Compound & Method & Remark & Step-down hop rate per path at 25 °C [s⁻¹] & Step-down hop rate per path at 100 °C [s⁻¹] & Step-down hop rate per path at 250 °C [s⁻¹] & Step-down hop rate per path at 400 °C [s⁻¹] \\
\hline
isolated Cu adatom at an Mn-alloyed B-type step edge on Cu(111) (Mn in alternate edge sites) & transition-state theory on RPBE with PBEsol's prefactor & the same calculation in r2SCAN+rVV10 missed its lab check on barriers; the added element's arrangement is assumed & 180000 & 4.8e+06 & 2.1e+08 & 1.7e+09 \\